Calculated properties

Y2HfAu6 (C2/m) / DFT-r2SCAN / states at the Fermi level: 0.37 per eV per atom
Ca2Zn4Ga3Sn (P-4m2) / DFT-r2SCAN / states at the Fermi level: 0.29 per eV per atom
La3Ag2In4 (C2/m) / DFT-r2SCAN / states at the Fermi level: 0.52 per eV per atom
Pd8BiAs2 (P-1) / DFT-r2SCAN / states at the Fermi level: 0.32 per eV per atom
WRhZn (P4/nmm) / DFT-r2SCAN / states at the Fermi level: 0.30 per eV per atom
Hf6N (P-31m) / DFT-r2SCAN / states at the Fermi level: 0.66 per eV per atom
Hf4ZrN4 (I4/m) / DFT-r2SCAN / states at the Fermi level: 0.42 per eV per atom
Au5Zn (C2/m) / DFT-r2SCAN / states at the Fermi level: 0.28 per eV per atom